ZrCuSiAs-type AsLaOZn in P4/nmm, #129 by Boltzmann equation in r2SCAN -> fractional contribution of intermode tunnelling to κ_ph at T = 300 K from the phonon Boltzmann equation in r2SCAN 3.00 %, lattice thermal conductivity anisotropy ratio κ_max/κ_min at 300 K (BTE, r2SCAN) 2.45, minimum principal component of κ_ph(300 K) from the BTE at the r²SCAN level 3.12 W/mK, r2SCAN Boltzmann-equation mean phonon linewidth relative to frequency at 300 K 2.00 %, r²SCAN-calculated mean κ_ph at 300 K 6.12 W/mK
CdCu2S3SeSn in Cm, #8 by Boltzmann equation in r2SCAN -> fractional contribution of intermode tunnelling to κ_ph at T = 300 K from the phonon Boltzmann equation in r2SCAN 2.04 %, lattice thermal conductivity anisotropy ratio κ_max/κ_min at 300 K (BTE, r2SCAN) 1.23, minimum principal component of κ_ph(300 K) from the BTE at the r²SCAN level 4.72 W/mK, r2SCAN Boltzmann-equation mean phonon linewidth relative to frequency at 300 K 3.07 %, r²SCAN-calculated mean κ_ph at 300 K 5.17 W/mK
La3N2Se in P-3m1, #164 by Boltzmann equation in r2SCAN -> fractional contribution of intermode tunnelling to κ_ph at T = 300 K from the phonon Boltzmann equation in r2SCAN 3.68 %, r2SCAN Boltzmann-equation mean phonon linewidth relative to frequency at 300 K 2.40 %
Th3N4 in R-3m by Boltzmann equation in r2SCAN+rVV10 -> fractional contribution of intermode tunnelling to κ_ph at T = 300 K from the phonon Boltzmann equation in r2SCAN 4.55 %, lattice thermal conductivity anisotropy ratio κ_max/κ_min at 300 K (BTE, r2SCAN) 1.31, minimum principal component of κ_ph(300 K) from the BTE at the r²SCAN level 5.27 W/mK, r2SCAN Boltzmann-equation mean phonon linewidth relative to frequency at 300 K 2.80 %, average κ_lat (r2SCAN+vdW, 300 K) 6.37 W/mK
AsOYZn in P4/nmm, #129 by Boltzmann equation in r2SCAN -> fractional contribution of intermode tunnelling to κ_ph at T = 300 K from the phonon Boltzmann equation in r2SCAN 3.00 %, lattice thermal conductivity anisotropy ratio κ_max/κ_min at 300 K (BTE, r2SCAN) 2.17, minimum principal component of κ_ph(300 K) from the BTE at the r²SCAN level 3.02 W/mK, r2SCAN Boltzmann-equation mean phonon linewidth relative to frequency at 300 K 2.40 %, r²SCAN-calculated mean κ_ph at 300 K 5.4 W/mK
Zn5Te4S in R3m by Boltzmann equation in r2SCAN -> fractional contribution of intermode tunnelling to κ_ph at T = 300 K from the phonon Boltzmann equation in r2SCAN 2.00 %, lattice thermal conductivity anisotropy ratio κ_max/κ_min at 300 K (BTE, r2SCAN) 1.03, minimum principal component of κ_ph(300 K) from the BTE at the r²SCAN level 5.94 W/mK, r2SCAN Boltzmann-equation mean phonon linewidth relative to frequency at 300 K 3.40 %, r²SCAN-calculated mean κ_ph at 300 K 6.1 W/mK
Mg2ZnSe2S in Cmc21 by Boltzmann equation in r2SCAN -> fractional contribution of intermode tunnelling to κ_ph at T = 300 K from the phonon Boltzmann equation in r2SCAN 1.28 %, lattice thermal conductivity anisotropy ratio κ_max/κ_min at 300 K (BTE, r2SCAN) 1.14, minimum principal component of κ_ph(300 K) from the BTE at the r²SCAN level 9.83 W/mK, r2SCAN Boltzmann-equation mean phonon linewidth relative to frequency at 300 K 1.10 %, Tr(κ_L)/3 at 300 K from DFT (r2SCAN) and the Boltzmann transport equation 10.60 W/mK, r2SCAN orientationally averaged lattice thermal conductivity κ_lat for 20 nm grains at 300 K 2.55 W/mK
Ca3MgTe4 in Cmmm, #65 by Boltzmann equation in r2SCAN -> fractional contribution of intermode tunnelling to κ_ph at T = 300 K from the phonon Boltzmann equation in r2SCAN 5.46 %, lattice thermal conductivity anisotropy ratio κ_max/κ_min at 300 K (BTE, r2SCAN) 1.13, minimum over directions of the r2SCAN lattice thermal conductivity (LTC) at 300 K 3.50 W/mK, r2SCAN Boltzmann-equation mean phonon linewidth relative to frequency at 300 K 5.01 %, Tr(κ_L)/3 at 300 K from DFT (r2SCAN) and the Boltzmann transport equation 3.73 W/mK
lithium strontium orthosilicate (Li2SrSiO4) in I-42m, #121 by Boltzmann equation in r2SCAN -> fractional contribution of intermode tunnelling to κ_ph at T = 300 K from the phonon Boltzmann equation in r2SCAN 5.19 %, lattice thermal conductivity anisotropy ratio κ_max/κ_min at 300 K (BTE, r2SCAN) 1.29, minimum over directions of the r2SCAN lattice thermal conductivity (LTC) at 300 K 4.35 W/mK, r2SCAN Boltzmann-equation mean phonon linewidth relative to frequency at 300 K 2.31 %, Tr(κ_L)/3 at 300 K from DFT (r2SCAN) and the Boltzmann transport equation 5.19 W/mK
AuS2Sc in R-3m, #166 by Boltzmann equation in r2SCAN -> fractional contribution of intermode tunnelling to κ_ph at T = 300 K from the phonon Boltzmann equation in r2SCAN 1.34 %, lattice thermal conductivity anisotropy ratio κ_max/κ_min at 300 K (BTE, r2SCAN) 1.39, minimum principal component of κ_ph(300 K) from the BTE at the r²SCAN level 6.86 W/mK, r2SCAN Boltzmann-equation mean phonon linewidth relative to frequency at 300 K 1.79 %, Tr(κ_L)/3 at 300 K from DFT (r2SCAN) and the Boltzmann transport equation 7.76 W/mK, r2SCAN orientationally averaged lattice thermal conductivity κ_lat for 50 nm grains at 300 K 4.3 W/mK
CsZn4P3 in P4/mmm by Boltzmann equation in r2SCAN+rVV10 -> fractional contribution of intermode tunnelling to κ_ph at T = 300 K from the phonon Boltzmann equation in r2SCAN 5.90 %, lattice thermal conductivity anisotropy ratio κ_max/κ_min at 300 K (BTE, r2SCAN) 2.32, minimum principal component of κ_ph(300 K) from the BTE at the r²SCAN level 1.29 W/mK, r2SCAN Boltzmann-equation mean phonon linewidth relative to frequency at 300 K 4.63 %, Tr(κ_L)/3 at 300 K from DFT (r2SCAN) and the Boltzmann transport equation 2.44 W/mK
GaO3Sc in P63cm, #185 by Boltzmann equation in r2SCAN -> fractional contribution of intermode tunnelling to κ_ph at T = 300 K from the phonon Boltzmann equation in r2SCAN 6.24 %, lattice thermal conductivity anisotropy ratio κ_max/κ_min at 300 K (BTE, r2SCAN) 1.04, minimum over directions of the r2SCAN lattice thermal conductivity (LTC) at 300 K 12.8 W/mK, r2SCAN Boltzmann-equation mean phonon linewidth relative to frequency at 300 K 1.74 %, Tr(κ_L)/3 at 300 K from DFT (r2SCAN) and the Boltzmann transport equation 13.03 W/mK
AgGaSeTe in I212121, #24 by Boltzmann equation in r2SCAN+rVV10 -> fractional contribution of intermode tunnelling to κ_ph at T = 300 K from the phonon Boltzmann equation in r2SCAN 20.31 %, lattice thermal conductivity anisotropy ratio κ_max/κ_min at 300 K (BTE, r2SCAN) 1.11, minimum principal component of κ_ph(300 K) from the BTE at the r²SCAN level 0.58 W/mK, r2SCAN Boltzmann-equation mean phonon linewidth relative to frequency at 300 K 5.84 %, average κ_lat (r2SCAN+vdW, 300 K) 0.599 W/mK
Sc4Ti3O12 in P-1 by Boltzmann equation in r2SCAN -> fractional contribution of intermode tunnelling to κ_ph at T = 300 K from the phonon Boltzmann equation in r2SCAN 30.54 %, lattice thermal conductivity anisotropy ratio κ_max/κ_min at 300 K (BTE, r2SCAN) 1.31, minimum principal component of κ_ph(300 K) from the BTE at the r²SCAN level 3.02 W/mK, r2SCAN Boltzmann-equation mean phonon linewidth relative to frequency at 300 K 4.67 %, Tr(κ_L)/3 at 300 K from DFT (r2SCAN) and the Boltzmann transport equation 3.42 W/mK, r2SCAN orientationally averaged lattice thermal conductivity κ_lat for 20 nm grains at 300 K 2.41 W/mK
zirconium nitride fluoride (ZrNF) in P21/c, #14 by Boltzmann equation in r2SCAN -> fractional contribution of intermode tunnelling to κ_ph at T = 300 K from the phonon Boltzmann equation in r2SCAN 6.93 %, lattice thermal conductivity anisotropy ratio κ_max/κ_min at 300 K (BTE, r2SCAN) 2.02, minimum principal component of κ_ph(300 K) from the BTE at the r²SCAN level 4.56 W/mK, r2SCAN Boltzmann-equation mean phonon linewidth relative to frequency at 300 K 2.22 %, Tr(κ_L)/3 at 300 K from DFT (r2SCAN) and the Boltzmann transport equation 7.06 W/mK, r2SCAN orientationally averaged lattice thermal conductivity κ_lat for 20 nm grains at 300 K 4.41 W/mK
As2Be in I4122, #98 by Boltzmann equation in r2SCAN+rVV10 -> fractional contribution of intermode tunnelling to κ_ph at T = 300 K from the phonon Boltzmann equation in r2SCAN 0.65 %, κ_lat anisotropy (most conductive over least conductive direction) at T = 300 K in r2SCAN with a dispersion correction 1.2, minimum over directions of the lattice thermal conductivity (LTC) at 300 K using r²SCAN with a dispersion correction 9.76 W/mK, mode-averaged phonon linewidth normalized by frequency at 300 K in r2SCAN with van der Waals corrections 1.2 %, Tr(κ_L)/3 at 300 K from DFT (r2SCAN) and the Boltzmann transport equation 10.41 W/mK
CaGeO3 perovskite in Pnma by Boltzmann equation in r2SCAN -> fractional contribution of intermode tunnelling to κ_ph at T = 300 K from the phonon Boltzmann equation in r2SCAN 9.30 %, lattice thermal conductivity anisotropy ratio κ_max/κ_min at 300 K (BTE, r2SCAN) 1.11, minimum principal component of κ_ph(300 K) from the BTE at the r²SCAN level 8.36 W/mK, r2SCAN Boltzmann-equation mean phonon linewidth relative to frequency at 300 K 2.05 %, r²SCAN-calculated mean κ_ph at 300 K 8.81 W/mK
wakefieldite (yttrium vanadate) by Boltzmann equation in r2SCAN -> fractional contribution of intermode tunnelling to κ_ph at T = 300 K from the phonon Boltzmann equation in r2SCAN 5.00 %, lattice thermal conductivity anisotropy ratio κ_max/κ_min at 300 K (BTE, r2SCAN) 1.41, minimum principal component of κ_ph(300 K) from the BTE at the r²SCAN level 8.04 W/mK, r2SCAN Boltzmann-equation mean phonon linewidth relative to frequency at 300 K 1.90 %, r²SCAN-calculated mean κ_ph at 300 K 9.13 W/mK; vs lab value: thermal conductivity 7 W/(m K) (single crystal, along a, undoped, approximate literature average)
B2CS in I-42d, #122 by Boltzmann equation in r2SCAN -> fractional contribution of intermode tunnelling to κ_ph at T = 300 K from the phonon Boltzmann equation in r2SCAN 0.30 %, lattice thermal conductivity anisotropy ratio κ_max/κ_min at 300 K (BTE, r2SCAN) 1.12, minimum principal component of κ_ph(300 K) from the BTE at the r²SCAN level 131.54 W/mK, r2SCAN Boltzmann-equation mean phonon linewidth relative to frequency at 300 K 0.15 %, Tr(κ_L)/3 at 300 K from DFT (r2SCAN) and the Boltzmann transport equation 136.67 W/mK
wurtzstannite CZGeS by Boltzmann equation in r2SCAN -> fractional contribution of intermode tunnelling to κ_ph at T = 300 K from the phonon Boltzmann equation in r2SCAN 2.01 %, lattice thermal conductivity anisotropy ratio κ_max/κ_min at 300 K (BTE, r2SCAN) 1.21, minimum principal component of κ_ph(300 K) from the BTE at the r²SCAN level 7.71 W/mK, r2SCAN Boltzmann-equation mean phonon linewidth relative to frequency at 300 K 2.61 %, r²SCAN-calculated mean κ_ph at 300 K 8.67 W/mK
AlGaTe3 in Cc, #9 by Boltzmann equation in r2SCAN -> fractional contribution of intermode tunnelling to κ_ph at T = 300 K from the phonon Boltzmann equation in r2SCAN 1.15 %, lattice thermal conductivity anisotropy ratio κ_max/κ_min at 300 K (BTE, r2SCAN) 1.51, minimum principal component of κ_ph(300 K) from the BTE at the r²SCAN level 3.28 W/mK, r2SCAN Boltzmann-equation mean phonon linewidth relative to frequency at 300 K 0.92 %, r²SCAN-calculated mean κ_ph at 300 K 4.1 W/mK
α-SrSiO3 in C2/c by Boltzmann equation in r2SCAN -> fractional contribution of intermode tunnelling to κ_ph at T = 300 K from the phonon Boltzmann equation in r2SCAN 11.35 %, κ_L,max/κ_L,min (r2SCAN, 300 K) 1.41, minimum over directions of the r2SCAN lattice thermal conductivity (LTC) at 300 K 2.63 W/mK, average frequency-normalised phonon broadening at 300 K at the r2SCAN level 2.2 %, Tr(κ_L)/3 at 300 K from DFT (r2SCAN) and the Boltzmann transport equation 3.00 W/mK
NiAs-type BaO in P63/mmc by Boltzmann equation in r2SCAN -> fractional contribution of intermode tunnelling to κ_ph at T = 300 K from the phonon Boltzmann equation in r2SCAN 4.22 %, lattice thermal conductivity anisotropy ratio κ_max/κ_min at 300 K (BTE, r2SCAN) 1.18, minimum principal component of κ_ph(300 K) from the BTE at the r²SCAN level 4.23 W/mK, r2SCAN Boltzmann-equation mean phonon linewidth relative to frequency at 300 K 4.20 %, r²SCAN-calculated mean κ_ph at 300 K 4.48 W/mK; vs lab value: BaO (Fm-3m): thermal conductivity 3 W/(m K) (ceramic, 298 K)
KSbO3 in R-3 by Boltzmann equation in r2SCAN -> fractional contribution of intermode tunnelling to κ_ph at T = 300 K from the phonon Boltzmann equation in r2SCAN 3.29 %, κ_lat anisotropy (most conductive over least conductive direction) at T = 300 K in r2SCAN with a dispersion correction 2.98, minimum over directions of the lattice thermal conductivity (LTC) at 300 K using r²SCAN with a dispersion correction 2.73 W/mK, mode-averaged phonon linewidth normalized by frequency at 300 K in r2SCAN with van der Waals corrections 1.64 %, mean lattice contribution to the thermal conductivity at 300 K in r2SCAN (r2SCAN+vdW for layered and chain materials) 6.33 W/mK
La4Ti3O12 in R-3 by Boltzmann equation in r2SCAN -> fractional contribution of intermode tunnelling to κ_ph at T = 300 K from the phonon Boltzmann equation in r2SCAN 23.79 %, lattice thermal conductivity anisotropy ratio κ_max/κ_min at 300 K (BTE, r2SCAN) 1.11, minimum principal component of κ_ph(300 K) from the BTE at the r²SCAN level 2.58 W/mK, r2SCAN Boltzmann-equation mean phonon linewidth relative to frequency at 300 K 3.29 %, Tr(κ_L)/3 at 300 K from DFT (r2SCAN) and the Boltzmann transport equation 2.76 W/mK, r2SCAN orientationally averaged lattice thermal conductivity κ_lat for 20 nm grains at 300 K 1.75 W/mK
Gd2W2O9 in P21/c by Boltzmann equation in r2SCAN -> fractional contribution of intermode tunnelling to κ_ph at T = 300 K from the phonon Boltzmann equation in r2SCAN 21.27 %, r2SCAN Boltzmann-equation mean phonon linewidth relative to frequency at 300 K 2.53 %
Mg2TeSe in R3m by Boltzmann equation in r2SCAN+rVV10 -> fractional contribution of intermode tunnelling to κ_ph at T = 300 K from the phonon Boltzmann equation in r2SCAN 0.51 %, lattice thermal conductivity anisotropy ratio κ_max/κ_min at 300 K (BTE, r2SCAN) 1.25, minimum principal component of κ_ph(300 K) from the BTE at the r²SCAN level 10.34 W/mK, r2SCAN Boltzmann-equation mean phonon linewidth relative to frequency at 300 K 0.85 %, Tr(κ_L)/3 at 300 K from DFT (r2SCAN) and the Boltzmann transport equation 12.09 W/mK
Ca2Hf7O16 in R-3, #148 by Boltzmann equation in r2SCAN -> fractional contribution of intermode tunnelling to κ_ph at T = 300 K from the phonon Boltzmann equation in r2SCAN 13.35 %, lattice thermal conductivity anisotropy ratio κ_max/κ_min at 300 K (BTE, r2SCAN) 1.01, minimum principal component of κ_ph(300 K) from the BTE at the r²SCAN level 4.72 W/mK, r2SCAN Boltzmann-equation mean phonon linewidth relative to frequency at 300 K 2.68 %, Tr(κ_L)/3 at 300 K from DFT (r2SCAN) and the Boltzmann transport equation 4.73 W/mK, r2SCAN orientationally averaged lattice thermal conductivity κ_lat for 20 nm grains at 300 K 2.12 W/mK
Ga2AlN3 in Imm2 by Boltzmann equation in r2SCAN -> fractional contribution of intermode tunnelling to κ_ph at T = 300 K from the phonon Boltzmann equation in r2SCAN 0.00 %, lattice thermal conductivity anisotropy ratio κ_max/κ_min at 300 K (BTE, r2SCAN) 1.31, minimum principal component of κ_ph(300 K) from the BTE at the r²SCAN level 113.78 W/mK, r2SCAN Boltzmann-equation mean phonon linewidth relative to frequency at 300 K 0.30 %, r²SCAN-calculated mean κ_ph at 300 K 126.73 W/mK
tetraindium triselenide (In4Se3) in Pnnm, #58 by Boltzmann equation in r2SCAN+rVV10 -> fractional contribution of intermode tunnelling to κ_ph at T = 300 K from the phonon Boltzmann equation in r2SCAN 16.34 %, lattice thermal conductivity anisotropy ratio κ_max/κ_min at 300 K (BTE, r2SCAN) 2.13, minimum principal component of κ_ph(300 K) from the BTE at the r²SCAN level 0.56 W/mK, r2SCAN Boltzmann-equation mean phonon linewidth relative to frequency at 300 K 3.65 %, Tr(κ_L)/3 at 300 K from DFT (r2SCAN) and the Boltzmann transport equation 0.80 W/mK, average lattice thermal conductivity at 300 K for a grain size of 20 nm (r2SCAN+rVV10) 0.454 W/mK; vs lab value: thermal conductivity 1 W/(m K) (polycrystal, 298 K, spark plasma sintered, micron-sized grains)
Ga3O7V in R3m, #160 by Boltzmann equation in r2SCAN -> fractional contribution of intermode tunnelling to κ_ph at T = 300 K from the phonon Boltzmann equation in r2SCAN 11.10 %, lattice thermal conductivity anisotropy ratio κ_max/κ_min at 300 K (BTE, r2SCAN) 1.06, minimum principal component of κ_ph(300 K) from the BTE at the r²SCAN level 4.10 W/mK, r2SCAN Boltzmann-equation mean phonon linewidth relative to frequency at 300 K 3.83 %, Tr(κ_L)/3 at 300 K from DFT (r2SCAN) and the Boltzmann transport equation 4.26 W/mK, r2SCAN orientationally averaged lattice thermal conductivity κ_lat for 20 nm grains at 300 K 2.31 W/mK
Mg2HgZn2Se5 in I-4m2 by Boltzmann equation in r2SCAN -> fractional contribution of intermode tunnelling to κ_ph at T = 300 K from the phonon Boltzmann equation in r2SCAN 4.31 %, lattice thermal conductivity anisotropy ratio κ_max/κ_min at 300 K (BTE, r2SCAN) 2.59, minimum principal component of κ_ph(300 K) from the BTE at the r²SCAN level 1.31 W/mK, r2SCAN Boltzmann-equation mean phonon linewidth relative to frequency at 300 K 2.34 %, r²SCAN-calculated mean κ_ph at 300 K 2.7 W/mK